Calculated properties

With r2SCAN, we obtain for a near-interface Si dangling bond with one Ge and two Si back-bonds under HfO2/SiO2 on Si-strained Si0.75Ge0.25(001) (0.4 Å into the Si0.75Ge0.25 from interface 1, the upper (001) face of Si0.75Ge0.25 against SiO2, total charge 0, reaction: Si-H + H′2 → Si-H′ + HH′) (remark: one path at one site in one model; the same calculation in HSE06 missed its lab check) a ΔE_rxn of 0.35 eV.
Calculations on a Ge dangling bond (backed by three Ge) near the interface of Al2O3 on Ge(001) (0.7 Å into the Ge from interface 1, the upper (001) face of Ge against Al2O3, total charge 0, reaction: Ge-H → H in one of that atom's back bonds) with r2SCAN (remark: one path at one site in one model; not checked against measurements) yield a ΔE_rxn of 0.51 eV.
Calculations on a pristine Si-O bond near the interface of a HfO2/SiO2 stack on the Si(110) substrate (1.0 Å into the amorphous SiO2 from interface 1, the upper (110) face of Si against SiO2, total charge 0, reaction: among the atoms of Si-O + H2, a step that breaks H-H and forms O-H and Si-H) with HISS (remark: one path at one site in one model; may include a change elsewhere in the stack; the reactants have a lower arrangement; not checked against measurements) yield a ΔE_rxn of 0.98 eV.
Calculations on an O vacancy near the interface of SiO2 on 4H-SiC, polar (0001)/(000-1) faces (0.4 Å into the amorphous SiO2 from interface 2, the C face, (000-1), of 4H-SiC against SiO2, total charge 0, reaction: Si-C + NH3 → Si-NH2 + H-C) with HISS (remark: one path at one site in one model; not checked against measurements) yield a ΔE_rxn of -1.08 eV.
Calculations on oxygen vacancy (V_O) in the vicinity of the SiO2/Ge(001) interface (0.5 Å into the amorphous SiO2 from interface 1, total charge 0, reaction: Si-Ge + H2 → Si-H + H-Ge) with r2SCAN+rVV10 (remark: one path at one site in one model; an end point may not be fully relaxed; may include a change elsewhere in the stack; the path dips below its start; the reactants have a lower arrangement; not checked against measurements) yield a ΔE_rxn of -0.68 eV.
With r2SCAN, we obtain for a gallium dangling bond back-bonded to three nitrogen atoms near the interface of SiO2 on polar GaN faces (0.7 Å into the GaN from interface 1, the Ga face, (0001), of GaN against SiO2, total charge 0, reaction: Ga• + H2S → Ga-SH + H) (remark: one path at one site in one model; the released atom ends up bonded, not free; not checked against measurements) a ΔE_rxn of 0.68 eV.
Calculations on a near-interface As dangling-bond trap with Al, Ga and In back bonds (one of each) for Al2O3 on As-terminated In0.5Ga0.5As(001) (1.0 Å into the In0.5Ga0.5As from interface 2, the lower As-terminated (001) face of In0.5Ga0.5As against Al2O3, total charge 0, reaction: As-H → bare As + H on a nearby anion) with r2SCAN (remark: one path at one site in one model; may include a change elsewhere in the stack; not checked against measurements) yield a ΔE_rxn of 0.42 eV.
Calculations on oxygen vacancy (V_O) in the vicinity of the GeO2/Ge(001) interface (0.6 Å into the amorphous GeO2 from interface 1, total charge 0, reaction: among the atoms of Ge-Ge + NH3, a step that breaks N-H and forms Ge-H) with r2SCAN (remark: one path at one site in one model; an end point may not be fully relaxed; the path dips below its start; not checked against measurements) yield a ΔE_rxn of 0.03 eV.
With r2SCAN+rVV10, we obtain for a Ga dangling bond (backed by two As and one O) near the interface of Al2O3 on Ga-terminated GaAs(001) (0.8 Å into the GaAs from interface 1, the upper cation-terminated (001) face of GaAs against Al2O3, total charge 0, reaction: among the atoms of Ga-H + HF, a step that breaks Ga-H, Al-O, Al-O, O-Al and F-H and forms Ga-O, O-Al, O-Al, Al-F, Al-F, Al-O, Al-O and H-H) (remark: one path at one site in one model; the start is hardly a minimum; the products have a lower arrangement; not checked against measurements) a ΔE_rxn of -1.38 eV.
With r2SCAN, we obtain for a regular Si-N bond near the Si3N4/Si(001) interface (1.8 Å into the amorphous Si3N4 from interface 1, total charge 0, reaction: among the atoms of Si-N + H2, a step that breaks H-H and forms Si-H, Si-H and N-H) (remark: one path at one site in one model; not checked against measurements) a ΔE_rxn of 1.09 eV.
With HISS, we obtain for an O vacancy near the interface of amorphous SiO2 on rutile SnO2(101) (1.9 Å into the rutile SnO2 from interface 1, total charge +1, reaction: H in the O vacancy → the vacancy + H on a nearby anion) (remark: one path at one site in one model; not checked against measurements) a ΔE_rxn of -0.11 eV.